{"formula": "marcasite CrSb2", "xc": "LDA (VWN)", "remark": "not the ground state", "density of states within about 0.2 eV of the Fermi level [states/eV per atom]": 0.589, "spin polarisation near the Fermi level [%]": -95.97, "largest spin moment on one atom [μB]": 1.949, "lab value": "ordered moment = 1.94 μB (marcasite/loellingite type, for Cr, 4 K, neutron diffraction)"}
{"formula": "Gd5Mn2C6", "sg": "#166", "xc": "PBE+U", "energy of formation [eV per atom]": 0.4}
{"formula": "In2GaAlO6", "sg": "#187", "case": "+2% biaxial strain in the (0001) plane", "xc": "r2SCAN meta-GGA", "energy relative to the unstrained cell [meV/atom]": 8.512, "mean in-plane stress, positive in tension [GPa]": 5.950}
{"formula": "WMo", "sg": "#67", "xc": "r2SCAN meta-GGA", "lattice constant a [Å]": 3.160, "lattice constant b [Å]": 4.480, "lattice constant c [Å]": 8.949, "density [g/cm³]": 14.67, "mean distance to the nearest neighbour [Å]": 2.736, "shortest distance from Mo to its first shell of neighbours [Å]": 2.732}
{"formula": "MnFeTe2", "sg": "#164", "case": "-1% biaxial strain in the (0001) plane", "xc": "GGA-PBEsol", "strain normal to the (0001) plane [%]": 0.827}
{"formula": "WMo3S8", "sg": "Pmm2", "xc": "DFT-LDA", "calculated smallest direct gap [eV]": 1.466}
{"formula": "KLiTaNbS6", "sg": "R3", "xc": "SevenNet-0+D3(BJ) (machine-learned potential)", "remark": "without LO-TO splitting", "top optical phonon [cm⁻¹]": 478}
{"formula": "Zn2N", "sg": "#166", "xc": "optB88-vdW", "energy of formation [eV per atom]": 0.3}
{"formula": "SiGe", "sg": "#160", "case": "+1% biaxial strain in the (11-20) plane, other dimensions held", "xc": "r2SCAN meta-GGA", "hole mass (harmonic mean over directions) [m_e]": 0.139}
{"formula": "GdGaAl2O6", "sg": "#8", "xc": "GGA-PBEsol", "volume [Å³ per atom]": 12}
{"formula": "BaMgSe2O7", "sg": "#40", "case": "on the lattice of BaMgTe2O7", "xc": "HSE06@PBE", "calculated band gap [eV]": 1.7}
{"formula": "GeC3O8", "sg": "#5", "xc": "GGA-PBEsol", "static permittivity": 7}
{"formula": "NbVMoO8", "sg": "#8", "case": "-1% uniaxial strain along [001]", "xc": "GGA-PBEsol", "mean electron mass [electron masses]": 0.99}
{"formula": "Pt3Cd3Ga2", "sg": "#25", "case": "+1.6% uniaxial strain along [001], other dimensions held", "xc": "GGA-PBE", "density of states within about 0.2 eV of the Fermi level [states/eV per atom]": 0.333, "energy relative to the unstrained cell [meV/atom]": 1.244, "uniaxial stress, positive in tension [GPa]": 1.472}
{"formula": "TbFe4As2", "sg": "#136", "xc": "GGA-PBE", "energy of formation [eV per atom]": -0.4}
{"formula": "In2FeF4", "sg": "#139", "xc": "r2SCAN+rVV10", "net moment [μB per atom]": 0.6}